Calculated properties

hafnium zirconium oxide (HfZrO<sub>4</sub>) (space group Pc), complex of lanthanum replacing hafnium and tungsten replacing hafnium (La<sub>Hf</sub>–W<sub>Hf</sub>), polar orthorhombic phase, Hf and Zr in alternate (001) planes, charge -1, spin 1, about C1 symmetry, nucleus: Zr with 7 O at 2.03 to 2.26 Å, 3.45 Å from the atom with the most spin; DD-PBE0 on HSE06 geometries (remark: hardly checked against measurements for such a metal; the isotropic part lacks core polarization); ⁹¹Zr dipolar hyperfine term T (A∥ = a<sub>iso</sub> + 2T): -0.33 MHz
monoclinic ZrO<sub>2</sub> (space group P2<sub>1</sub>/c), complex of chlorine replacing oxygen and a native oxygen interstitial (Cl<sub>O</sub>–O<sub>i</sub>), charge -2, spin 1/2, on the O site with 3 Zr at a mean 2.09 Å, about C1 symmetry, nucleus: Zr with 7 O at 2.06 to 2.28 Å, 3.15 Å from the atom with the most spin; PBEsol on HSE06 geometries (remark: hardly checked against measurements for such a metal; the orbital term is left out, and may be large; the isotropic part lacks core polarization); ⁹¹Zr dipolar hyperfine term T (A∥ = a<sub>iso</sub> + 2T): -5.92 MHz